Simulation summary

compound; space group; case; method; remark; net spin moment of the cell [μB]; largest spin moment on one atom [μB]
KS; P-62m; P substituting for S (site 1 of 2), 1 in 18; LDA; -; 1; 0.673
Sr2TeBr2; P-3m1; neutral missing bromine atom (VBr), 30-atom cell; r2SCAN+D3(BJ); -; 1; 0.038
rhombohedral AlBiO3; R3c; selenium incorporated on the bismuth sublattice (SeBi), 1 in 8; TM; -; 1; 0.392
iron(III) niobate; C2/m; fluorine incorporated on the oxygen sublattice (FO) (site 2 of 4), 1 in 24; r2SCAN; not the ground state; 29; 3.986